Q: What does r²SCAN give for interstitial C paired with interstitial N in Mo (molybdenum) (No. 229) (separated by 2.51 Å, 1 host atom adjacent to both, 6 Mo around C, 4 Mo around N, 108-site supercell)?
A: The change in total relaxation volume on association of the two defects is 0.0 Å3, the maximum host-atom displacement is 0.50 Å, the partial charge on carbon from Bader analysis is -1.43 e, the minimum C-Mo distance is 1.93 Å, the partial charge on nitrogen from Bader analysis is -1.46 e and the minimum N-Mo distance is 1.91 Å.